Computed values

According to r2SCAN+rVV10, C14H14N2Na2O5 (Pc) has a C11 of 37.5 GPa, a C12 of 10.4 GPa, a C13 of 12.5 GPa, a C22 of 31.1 GPa, a C23 of 14.0 GPa and a C33 of 25.1 GPa.